Computed values

When Au$_{2}$O$_{2}$Se (space group I4/mmm) is calculated with PBE+D3, the volume is 14.8 Å^3/atom.